Calculated properties

Calculations on SnHgTeSe (Cm) with DFT-r2SCAN yield an E_f of -0.2 eV atom⁻¹.

Calculations on TaWNiCu (Pmmm) with r²SCAN+rVV10 yield an E_f of 0.1 eV atom⁻¹.

Calculations on SrPtZn₂Si (I4mm) with DFT-HSE06 (remark: doubtful: it includes the strain energy of another functional's geometry) yield an E_f of -0.6 eV atom⁻¹.

Calculations on InGaPBi (P3m1) with WC yield an E_f of -0.1 eV atom⁻¹.